DFT results

compound, symmetry, case, theory, remark, result
L12 TiIr3, -, -, rev-vdW-DF2, without LO-TO splitting, top optical phonon 215 cm-1
LaIr3Rh2, "P6/mmm, no. 191", -, DFT-HSE06, -, density of states within about 0.2 eV of the Fermi level 0.870 states/eV per atom
Zn2Ga2O5, "R3m, no. 160", "(10-10) biaxial strain, ε = +3%", DFT-PBEsol, -, theoretical band gap 0.90 eV
TaNb7, P4/mmm, on the lattice of TaW7, DFT-r2SCAN, -, density of states within about 0.2 eV of the Fermi level 1.296 states/eV per atom
aluminum niobate, "F-43m, no. 216", at 8 GPa, DFT-r2SCAN, -, theoretical smallest direct gap 5.706 eV
AgAlSO5, "C2/c, no. 15", -, DFT-r2SCAN, -, lowest optical phonon at the zone centre (negative if imaginary) 26.29 cm⁻¹; mean electronic relative permittivity 3.149; long-wavelength refractive index (mean over directions) 1.775
LaSiGe, "P6/mmm, no. 191", -, MACE-MPA-0 (machine-learned potential), -, shear modulus (Hill average) 22.29 GPa; Young's modulus (Hill average) 60.58 GPa; elastic constant C11 98.56 GPa; elastic constant C12 87.23 GPa; elastic constant C13 39.28 GPa; elastic constant C33 118.6 GPa
BaAu2BP, "I4mm, no. 107", -, HISS, -, theoretical band gap 0.00 eV